With r2SCAN+rVV10, we obtain for hexagonal Sc2SbTe (#194) a bulk elastic modulus of 72 GPa.
Calculations on triclinic CsAgHg2Si2Te6 (#2) with GGA-PBEsol yield a bulk elastic modulus of 10 GPa.
With r2SCAN meta-GGA, we obtain for orthorhombic neodymium iridate (#44) a bulk elastic modulus of 184 GPa.
Calculations on BiZn7O3F13 (P-1) with r2SCAN+rVV10 yield a bulk elastic modulus of 117 GPa.
With r2SCAN meta-GGA, we obtain for orthorhombic Ir6ZnAl5 (#65) a bulk elastic modulus of 250 GPa.
With GGA-PBEsol, we obtain for monoclinic HfNb4C3NH (#8) a bulk elastic modulus of 273 GPa.
With r2SCAN meta-GGA, we obtain for triclinic Zn16Sn8Si8BiP31 (#1) a bulk elastic modulus of 80 GPa.
Calculations on triclinic Ni13FeO14 (#2) with r2SCAN+U yield a bulk elastic modulus of 210 GPa.
Calculations on Zr2C (R-3m) with r2SCAN+rVV10 yield a bulk elastic modulus of 126 GPa.
With r2SCAN meta-GGA, we obtain for hexagonal Mg14MnIn (#187) a bulk elastic modulus of 42 GPa.
With r2SCAN+U, we obtain for rhombohedral TlNi15CrSi7O32 (#160) a bulk elastic modulus of 211 GPa.
Calculations on cubic Sc6Ni12Pt4Si7 (#216) with r2SCAN meta-GGA yield a bulk elastic modulus of 181 GPa.